NbSi2(10-12)-Si surface carrying an atomic N adlayer, A = 1.53 nm² by r2SCAN+rVV10//rev-vdW-DF2 (remark: not checked against measurements; the surface itself rearranges; lies above a mixture of thinner and denser layers in rev-vdW-DF2) => average formation energy per adsorbate at a coverage of 7.8 nm⁻², relative to gas-phase N2 -0.99 eV, average formation energy per adsorbate at a coverage of 9.8 nm⁻², relative to gas-phase N2 -0.92 eV
reaction 3 Ir(EtCp)(cod)(g) + 5 SiH4(g) → Ir3Si5(s) + 3 cyclo[C(CHCH3)CHCHCHCH](g) + 3 CHCCCH(g) + 6 C2H2(g) + 41/2 H2(g), cod: 1,5-cyclooctadiene by ωB97M-V with measured sublimation enthalpies and rev-vdW-DF2's formation energy of the solid (remark: this method missed its lab check) => change in enthalpy on reaction, ΔH, at 298 K 25.28 eV
LiCaSn (P-6m2), r2SCAN structure by HSE06 + Boltzmann transport with a constant relaxation time (remark: the same calculation in r2SCAN missed its lab check on Hall coefficients for a constant mean free path) => ordinary low-field Hall coefficient RH for B ∥ a at 295 K (negative for electrons) 19.6 ×10⁻¹⁰ m³/C, ordinary weak-field Hall coefficient at 295 K with the field along the c axis (negative for electron-like carriers) 15.4 ×10⁻¹⁰ m³/C, ordinary Hall effect (OHE) coefficient averaged over orientations at 295 K (weak field, negative for electrons) 18.2 ×10⁻¹⁰ m³/C
the gas-phase dissociative electron attachment e⁻ + TaMeCl → TaCl⁻ + CH3 by PBE0-D3(BJ)//ωB97X-D3(BJ) (remark: not checked against measurements; includes a large, rough spin-orbit shift; a ground state's spin is unsure) => reaction threshold energy from thermochemistry at 0 K 1.98 eV
a shorted capacitor of tetragonal (P4mm) PbTiO3 (001) between SrO-ended SrRuO3(001) electrodes, 9 cation planes thick, ending in TiO2, cubic perovskite SrRuO3 strained to fit the film, abrupt single-domain model, polarity named as it started, planes counted from the interface that the polarization points away from by r2SCAN+rVV10 (remark: not checked against measurements; the film lost most of its polarization as it relaxed) => out-of-plane polar displacement of cations relative to anions in cation layer 1 0.02 Å, out-of-plane polar displacement of cations relative to anions in cation layer 2 0.01 Å, out-of-plane polar displacement of cations relative to anions in cation layer 3 0.00 Å, out-of-plane polar displacement of cations relative to anions in cation layer 4 0.01 Å, out-of-plane polar displacement of cations relative to anions in cation layer 5 0.00 Å, out-of-plane polar displacement of cations relative to anions in cation layer 6 0.00 Å
isolated neutral As–Ta atom pair, ΔE = E_pair − ΣE_atom, lowest electronic state identified by scalar-relativistic LDA (remark: not checked against measurements; lacks spin-orbit coupling, which matters here) => V(r = 1.6 Å) 8.022 eV, V(r = 1.8 Å) -1.041 eV, V(r = 2 Å) -4.506 eV, V(r = 2.2 Å) -5.319 eV
diamond-cubic Ge (Fd-3m), interstitial Pd, in the lowest form on its migration path by r2SCAN (remark: this method missed its lab check) => lowest principal value of the force dipole tensor at defect charge q = 0 (positive when it dilates the crystal) 5.6 eV, intermediate eigenvalue of the elastic dipole tensor in charge state 0 (positive for lattice expansion) 7.4 eV, largest principal value of the elastic dipole tensor in charge state 0 (positive for lattice expansion) 7.4 eV
one Ta atom on free-standing monolayer GaSe with one Se vacancy in the upper face by RPBE on r2SCAN+rVV10 geometries (remark: not checked against measurements; the atom pulls one of the sheet's from its place; leaving the opening costs more) => permeation barrier across the sheet, referenced to the lowest-energy site 1.96 eV
polar o-ZrO2 with 6.25% of the cations replaced by Mg and 3.12% of the O sites left vacant as compensation, film orientation (001), 0% biaxial strain, Zr30Mg2O62 simulation cell, one quasi-random structure by r2SCAN+rVV10 (remark: the polar phase is strongly distorted) => mass per unit volume 5.800 g/cm3, effective polar vibrational mode frequency 247 cm^-1
silicon–fluorine bond scission in Si(OH)3-F on reaction with OH⁻ under aqueous conditions, extra explicit waters: 3, etchant: 1 M, mechanism: associative by ωB97M-V/C-PCM//B3LYP-D4 (remark: this method missed its lab check) => G(reactant complex) − G(separated reactants) at 25 °C -30.5 kJ mol⁻¹, Gibbs free energy of the first transition state (Si-O bond formation and 2 H transfers) relative to the separated reactants at 25 °C 16.7 kJ mol⁻¹, ΔG(INT) vs. separated reactants (adduct, 25 °C) -26.4 kJ mol⁻¹, ΔG of TS2 vs. separated reactants (Si–F cleavage, 25 °C) -12.1 kJ mol⁻¹, ΔGPC relative to isolated reactants (T = 25 °C) -46.5 kJ mol⁻¹
gaseous tetracarbonylnickel (Ni(CO)4), Ni atom (bonded to 4 C), isolated gas-phase molecule by r2SCAN ΔSCF on r2SCAN+rVV10 geometries (remark: its lab check passed, but lacked some of these elements; its calibration, in a metal, may not carry over; less sure for a transition metal in a compound) => Ni 2p3/2 ionization potential (IP, relative to vacuum, aligned to one experimental line) 861.82 eV
amorphous Al2O3 with 7.2 OH per nm², reaction [C4H9O3P]H* + MoCl5 → [C4H9O3P]MoCl4* + HCl at a full inhibitor layer of butylphosphonic acid (bound by BuPO3H2 + OH* → PC4H10O3* + H2O; 5.4 per nm²), less one molecule per cell,, 1.11 nm² cell by HSE06-D3(BJ)//r2SCAN+rVV10 (remark: not checked against measurements; from a constrained structure, not a true saddle; one patch of a glass that a learned potential made; the reference layer relaxed to a lower form; the slab has a lower form; the true top may be higher) => transition-state energy relative to the separated reactants -0.68 eV, energy barrier with respect to the adsorbed state 0.90 eV